Calculated properties

* HfO₄Zr (space group Pc, #7), defect pair of an Al substitutional on Zr and an Y substitutional on Hf, polar orthorhombic phase, Hf and Zr in alternate (001) planes, charge -1, spin 1/2, about C1 symmetry, nucleus: Y with 7 O at 2.14 to 2.43 Å, part of the defect, 2.43 Å from the atom with the most spin: HSE06 hybrid DFT (remark: this charge is never the stable one; the isotropic part lacks core polarization) smallest-magnitude principal component of A(⁸⁹Y) 0.16 MHz, ⁸⁹Y HFC principal value (middle in magnitude) 1.59 MHz, ⁸⁹Y principal hyperfine coupling constant (largest in magnitude) 1.71 MHz
* bare, unpassivated (10-10) GaN, Si atom (bonded to N and 3 C) of intact adsorbed SiMe3(NMe2), θ = 1.01 nm⁻²: PBEsol ΔSCF on r2SCAN+rVV10 geometries (remark: not checked against measurements; at best metastable, as a reacted form is lower) Si 2p3/2 CLS (reference: Si bonded to N and 3 C in SiMe3(NMe2) vapor) 0.26 eV
* surface reaction Mo(C₆H₆)₂_ads → Mo(C₆H₆)_ads + C₆H₆_ads on Mo(110) with an O precoverage of 11.4 × 10¹⁴ atoms/cm², in-plane cell area 1.75 nm²: harmonic transition-state theory on rev-vdW-DF2 (remark: this method missed its lab check on clean surfaces' barriers; the layer has a lower arrangement that the search missed; the path may rise further; only an estimate, as no saddle converged) log₁₀ of the reaction probability per gas-surface collision at 300 °C, without blocking by the layer 0.0
* anosovite-type N₅Ta₃, Pd at an interstitial site, chemical potentials referenced to the elemental phases: rev-vdW-DF2 with HSE06 band edges (remark: a lower state may be missing; not checked against measurements) E_form (E_F at midgap) 0.93 eV, defect charge state q (E_F at midgap) 2 e
* gaseous InHEt, name: ethylhydridoindium: binary-encounter-Bethe (BEB) theory on G0W0 levels//ωB97X-D3(BJ) (remark: not checked against measurements) total electron-impact ionization cross section Q_ion(8 eV) 0.164 Å², total electron-impact ionization cross section Q_ion(10 eV) 0.656 Å², total electron-impact ionization cross section Q_ion(12 eV) 1.32 Å², total electron-impact ionization cross section Q_ion(15 eV) 2.69 Å², total electron-impact ionization cross section Q_ion(20 eV) 5.21 Å², total electron-impact ionization cross section Q_ion(30 eV) 8.55 Å²
* amorphous Ga-Zn oxide (Ga:Zn = 1:2), Zn atom (bonded to 5 O; 3.88 Å from the defect) at an O vacancy holding two H (charge 0; as two H on metals; the missing O was bonded to 2 Ga and 1 Zn; nearest metals Zn at 1.7 Å, Ga at 2.3 Å, Ga at 2.3 Å, Zn at 3.4 Å and Ga at 3.4 Å): r2SCAN meta-GGA (remark: not checked against measurements; a learned potential made the glass; with the core hole its sign may differ) initial-state contribution to the Zn 1s binding energy shift from the average over Zn atoms in the defect-free film -0.29 eV, initial-state contribution to the Zn 1s binding energy shift, referenced to the same atom with no defect present -0.18 eV
* bare TiN(100), ordered monolayer of the carboxylic acid C13H23F3O2 (R-COOH → RCOO* + ½ H2, R = 12,12,12-trifluorododecyl), 3.74 molecules per nm², 1 per cell: rev-vdW-DF2 (remark: this kind of calculation missed its lab check; such tilts were far too large) chain tilt angle from the surface normal 49 degrees
* amorphous indium-zinc oxide (5:1 In:Zn), Zn atom (bonded to 4 O; 3.57 Å from the defect) at an O vacancy holding two H (charge +2; as one H on metal and a hydroxyl; the missing O was bonded to 3 In; nearest metals In at 1.9 Å, In at 2.2 Å, In at 2.7 Å, In at 3.1 Å and In at 3.3 Å): HSE06 on r2SCAN geometries (remark: such values missed their lab check; a learned potential made the glass) ⁶⁷Zn quadrupolar coupling constant C_Q 21.6 MHz
* V_Ga near the interface of SiO₂ on the polar faces of GaN, 0.6 Å into GaN from interface 1, Ga-polarity (0001) face of GaN touching SiO₂, 3 bonds to N and 1 to O: r2SCAN meta-GGA (remark: one site in one model; one charge is only metastable; a nearby site is lower; a lower state of another sort isn't counted; includes a wider rearrangement of the stack; the same calculation in HSE06 missed its lab check) -2/-3 CTL relative to the GaN VBM 2.39 eV
* bulk solid Al₂O₃ (space group R-3c), etch reaction 1/2 Al2O3(s) + 3 HCl(g) + DME(g) → AlCl3(DME)(g) + 1.5 H2O(g) (DME = 1,2-dimethoxyethane): rev-vdW-DF2//r2SCAN+rVV10 (remark: only r2SCAN+rVV10 has a lab check's verdict) overall reaction energy per atom removed 0.06 eV
* polar Pca2₁ Hf₀.₅Zr₀.₅O₂ containing Mg on 6.25% of cation sites together with compensating O-site vacancies on 3.12% of O sites, (001) film, +2% biaxial strain, Hf₁₅Zr₁₅Mg₂O₆₂ SQS cell, homogeneous polarization switching via the tetragonal phase: r2SCAN+rVV10 (remark: the tetragonal structure is distorted) average relative displacement of anions and cations on polarization reversal 0.466 angstrom, average dynamical charge per anion along the switching path -1.90 e
* amorphous In-Zn oxide (In:Zn = 1:3), O atom (bonded to 2 In and 1 Zn; to 2 In and 2 Zn without the defect; 2.85 Å from the defect) at interstitial H (charge -1; as H on metal; nearest metals Zn at 1.6 Å, In at 1.9 Å, Zn at 2.4 Å, Zn at 3.1 Å and Zn at 3.4 Å): r2SCAN meta-GGA (remark: not checked against measurements; a learned potential made the glass; usually not the lowest form at this charge; without the cell's charged background, about 0.2 eV higher per unit of positive charge; with the core hole its sign may differ) initial-state contribution to the O 1s binding energy shift from the average over O atoms in the defect-free film -0.21 eV, initial-state contribution to the O 1s binding energy shift, referenced to the same atom with no defect present 0.01 eV
* a-SiO₂/a-InGaZnO₄ stack (model 2), O atom (bonded to 2 Si at 1.60 to 1.64 Å with an angle of 123°; 3.5 Å from the defect's centre; 5.9 Å into the amorphous SiO2 from the other interface) at an O vacancy (charge 0; 5.7 Å into the amorphous SiO2 from the interface) in a stack: PBEsol ΔSCF on HSE06 geometries (remark: atoms' shifts narrowly missed their lab check; one small model of the interface) XPS binding-energy shift of O 1s from the same atom's defect-free value -0.05 eV, O 1s chemical shift due to initial-state effects, relative to the same atom in the defect-free system 0.00 eV, final-state contribution to the O 1s core-level shift relative to the same atom without the defect -0.05 eV
* bare (101) surface of anatase TiO₂, ordered monolayer of the phosphonic acid C6H6F9O3P (R-PO(OH)2 → RPO3H* + H*, R = 1H,1H,2H,2H-perfluorohexyl, H* on a surface anion), surface density 2.07 molecules per nm², 2 in each cell: r2SCAN+rVV10 on rev-vdW-DF2 geometries (remark: this kind of calculation missed its lab check; such changes were mostly too negative) coating-induced work function change Δφ from the vacuum level shift under flat-band conditions -0.12 eV
* aluminum-doped wurtzite Zn₀.₆₇Mg₀.₃₃O (4.17% of the cation sites) with 2.08% compensating cation vacancies, stress-free, single Zn₂₉Mg₁₆Al₂O₄₈ special quasirandom structure, collective polarization reversal through the hexagonal-BN-like intermediate: DFT (PBEsol) P_s = ΔP/2 along the c axis 82.0 μC/cm²
* silicon vacancy with 2 added hydrogen atoms near the interface of Si₄O₅N₂ on silicon(001), distance from interface 1 into the Si: 3.4 Å: r2SCAN meta-GGA (remark: one site in one model; shallow levels aren't counted) q(E_F = E_VBM), Si 0.00 e, q at E_F = E_CBM of Si -1 e
* a-InGaZnO (In:Ga:Zn = 3:2:1), O atom (bonded to 1 In, 1 Ga and 1 Zn; 2.43 Å from the defect) at an O vacancy holding one H (charge -1; as H on metal; the missing O was bonded to 2 In, 1 Ga and 1 Zn; nearest metals Zn at 1.8 Å, Ga at 2.0 Å, In at 2.2 Å, In at 2.6 Å and In at 3.3 Å): r2SCAN meta-GGA (remark: such values missed their lab check; a learned potential made the glass; it may ionize in a larger cell; metals trap two of the electrons, and in HSE06 such forms are almost never as stable as charge +1; includes a lasting rearrangement of the glass) electric quadrupole coupling constant C_Q of the O-17 nucleus 3.65 MHz, EFG asymmetry parameter η 0.09
* beta-Ga₂O₃, Ta substitutional on Ga, charge +1, spin 1/2, on the Ga site with 6 O at a mean 2.00 Å, about Cs symmetry, nucleus: Ta with 6 O at 1.97 to 2.14 Å, part of the defect and with the most spin: HSE06 hybrid DFT (remark: transition-metal guests' couplings missed their lab check; sensitive to the k-mesh; much of the isotropic part may be the PAW potential's error; the PAW potential made test molecules' isotropic parts too large; rough, as it's sensitive to the k-mesh; the orbital term is left out, and may be large; the isotropic part lacks core polarization; in a test radical the isotropic part was over 25% off the all-electron value) isotropic hyperfine interaction parameter for tantalum-181 -182 MHz
* intermediate of the gas-phase ligand exchange Pt(acac)2 + AlI3 → Pt(acac)I + Al(acac)I2, singlet, with both the old and the new bonds, off the path; acac: acetylacetonate: ωB97X-D3(BJ) entropy change from the isolated reactants at 298 K and 1 bar -179.2 J/(mol K), sum of Hirshfeld atomic charges Σq over the fragment from reactant 1 0.28 e
* CH₂C(O)CHC(CH₂)O adsorbed on the Al/Ru termination of RuAl(110): rev-vdW-DF2 net atoms-in-molecules (AIM) charge of the adsorbate -1.85 e, adsorption-induced work function shift Δφ for a surface area of 1.01 nm² per adsorbate -0.53 eV, upper end of the adsorbate's harmonic vibrational spectrum 3116 cm⁻¹
* C-for-Si substitution in the near-interface region of the SiO₂/4H-SiC(1-100) stack, a-SiO₂ side, 2.7 Å from interface 1, site with 4 O nearest neighbors: HSE06 hybrid DFT (remark: one site in one model; one charge is only metastable; this method missed its lab check) trap energy E_T − E_V for the 0/-2 transition, with E_V of 4H-SiC 3.49 eV, E_C − ε(0/-2) of 4H-SiC -0.36 eV, 0/-2 trap level above the valence band edge of amorphous SiO₂ 5.71 eV, energy from the 0/-2 transition level up to the amorphous SiO₂ CBM 1.76 eV
* amorphous In-Ga-Zn oxide (In:Ga:Zn = 1:3:6), O atom (bonded to 4 Zn; 2.19 Å from the defect) at an O vacancy with one H 3.6 Å away (charge -1; as H on metal; the missing O was bonded to 4 Zn; the metals nearest to the vacant site are Zn at 1.6 Å, In at 1.6 Å, Zn at 1.9 Å, Zn at 3.3 Å and Zn at 3.5 Å): r2SCAN meta-GGA (remark: such values missed their lab check; a learned potential made the glass; metals trap two of the electrons, and in HSE06 such forms are almost never as stable as charge +1) electric quadrupole coupling constant C_Q of the O-17 nucleus 3.95 MHz, EFG asymmetry parameter η 0.40
* wurtzite AlN (space group P6₃mc, #186), defect pair of an Y substitutional on Al and a Zn substitutional on Al, charge 0, spin 1/2, about Cs symmetry, nucleus: N with 3 Al at 1.85 to 1.87 Å and 1 Zn at 1.97 Å, 3.08 Å from the atom with the most spin, mean of 2 alike: HSE06 hybrid DFT p-orbital spin population in the atom's PAW sphere 0.049 electrons
* a-InGaZnO (In:Ga:Zn = 4:2:3), H that isn't a hydroxyl's at an O vacancy holding one H (charge 0; with one electron trapped on metals): LAK on r2SCAN geometries (remark: not checked against measurements; a learned potential made the glass; such forms are almost never the stable ones; most sites may ionize in a larger cell; some sites have a separate and much higher structure than the next lower charge's) average isotropic ¹H hyperfine coupling constant over 12 sites 102 MHz, ¹H isotropic hyperfine coupling a_iso (lowest of 12 sites) 5.0 MHz, max. a_iso(¹H) over 12 sites 355 MHz, 1σ scatter of the ¹H Fermi contact coupling over 12 sites 94 MHz
* baddeleyite (O₂Zr), Mo substitutional on Zr, charge 0, spin 1, about C1 symmetry, nucleus: Zr with 7 O at 2.05 to 2.28 Å, 3.43 Å from the atom with the most spin: DD-PBE0 on HSE06 geometries net spin within the atom's Voronoi cell 0.005 electrons
* Hf₀.₅Zr₀.₅O₂ (orthorhombic, (100) orientation) on SiO₂ (amorphous), Si atom (bonded to 4 O at 1.60 to 1.65 Å; 3.0 Å from the defect's centre; 1.0 Å into the amorphous SiO2 from the interface) at an O vacancy with 2 La in place of Hf and Zr beside it (charge 0; 0.8 Å into the orthorhombic Hf0.5Zr0.5O2 from the interface) in a stack: HSE06 ΔSCF (remark: atoms' shifts narrowly missed their lab check; one small model of the interface; the alloy is an ordered stand-in; includes a wider rearrangement of the stack; atoms move off their sites; the frozen core made Si's shifts 12% too large in test molecules) ΔBE(Si 2p) vs. the interior mean of defect-free amorphous SiO₂ 0.51 eV
* perovskite-phase CaTiO₃ with 1 indium and 1 tantalum co-substituted for titanium in every 8 formula units, most favorable arrangement found, cell and ions relaxed, space group P1, referred to pseudo-cubic axes a ≤ b ≤ c: PBEsol on r2SCAN+rVV10 geometries (remark: not checked against measurements) average tantalum Born charge along a 7.68 e, average Z*_bb(Ta) 7.72 e, mean cc component of the Born effective charge tensor of Ta 6.39 e, average indium Born charge along a 4.02 e, average Z*_bb(In) 4.07 e, mean cc component of the Born effective charge tensor of In 3.88 e
* the gas-phase protolysis Hf(CH3O)4 + PH3 → Hf(CH3O)3(PH2) + CH3OH: ωB97X-D3(BJ) entropy of the singlet transition state relative to the separated reactants at 298 K and 1 bar -143.1 J/(mol K), zero-point vibrational energy contribution to the enthalpy of activation from separated reactants along the singlet path -0.1 kJ/mol
* Si₀.₅Ge₀.₅(100)-2×1 with one H saturating the dangling bond of each dimer atom, etch step (*Ge)SiH3 + *Ge-H → *Ge + *Ge + SiH4(g) (SiH4 leaving, with a neighbour's H; once the site has reacted with 2 H2), four-coordinate Si site, Si-H = 1.48/1.48/1.49 Å and Si-Ge = 2.39 Å in the initial state, 2.39 Å bond dissociates, 1.22 nm² periodic cell: HSE06-D3(BJ)//r2SCAN+rVV10 (remark: r2SCAN+rVV10 missed its lab check on desorption; may include the relief of strain in an etched pit; one random arrangement of the alloy) net energy change of the reaction ending in isolated products 1.30 eV, E_des of the gaseous product 0.37 eV
* O₄SiZr (space group I4₁/amd, #141), defect pair of a F substitutional on O and H at an interstitial site, charge +1, spin 1/2, about C1 symmetry, nucleus: Zr with 7 O at 2.12 to 2.49 Å and 1 F at 2.35 Å, with the most spin: HSE06 hybrid DFT (remark: hardly checked against measurements for such a metal; this charge is never the stable one; much of the isotropic part may be the PAW potential's error; the isotropic part is numerically unsure by about 3 MHz; the orbital term is left out, and may be large; the isotropic part lacks core polarization) isotropic ⁹¹Zr HFCC 165 MHz
* oxygen-vacancy–hydrogen complex near the interface of an amorphous Al₂O₃ film on amorphous SiO₂, 1.7 Å into the a-SiO₂ from interface 1: HSE06 hybrid DFT (remark: one site in one model; not checked against measurements) binding energy of H relative to interstitial H at 4.3 Å into the amorphous SiO₂, positive for bound, E_F at the a-Al₂O₃ midgap 1.60 eV, E_b (positive if bound) vs. interstitial H 4.3 Å into amorphous SiO₂, E_F at the conduction band minimum of amorphous Al₂O₃ -0.04 eV
* Be-Si codoped zincblende GaN with 8.33% and 8.33% of the cations replaced, respectively, fully relaxed Ga₄₀Be₄Si₄N₄₈ supercell, one special quasi-random structure: r2SCAN+rVV10 cell volume normalised by the number of cation sites 21.59 Å^3